Calculated properties

PET-OMAD-S (machine-learned potential) run on WS3 (Pm-3m), +1.2% biaxial strain in the (111) plane finished: strain energy Es = 2.050 meV/atom, average in-plane stress (tensile positive) = 1.125 GPa